Calculated properties

4H-ZnS, +2.25% shear strain between [1-100] and [11-20]
functional: B3PW91
calculated E_g: 3.67 eV
experiment: unstrained ZnS (4H, P63mc): band gap = 3.85 eV

CsHO (#36), +3% biaxial strain in the (001) plane
functional: DFT-LDA
frequency of the lowest Γ-point optical mode (negative values denote imaginary frequencies): 67.50 cm-1

Sc2Sb2S3Te3 (#166)
functional: optB88-vdW
calculated E_g: 0.00 eV

BaSr2Tl4O9 (barium strontium thallium oxide) (#155)
functional: MACE-MPA-0+D3(BJ) (machine-learned potential)
remark: without LO-TO splitting
maximum zone-center phonon frequency (no LO-TO splitting): 518 cm-1

TaW2NbP4 (tantalum tungsten niobium phosphide) (#187)
functional: mBEEF
atomic volume: 14.8 Å^3/atom

BaZrN2 (I-42d)
functional: DFT (PBEsol)
remark: without LO-TO splitting
maximum zone-center phonon frequency (no LO-TO splitting): 774 cm-1

In-Au-Sn compound InAuSn (#216)
functional: PET-OMat-S (machine-learned potential)
formation energy from the elements: -0.19 eV/atom

CsCdAs (cesium cadmium arsenide) (#12)
functional: ωB97X
calculated minimum direct band gap: 4.769 eV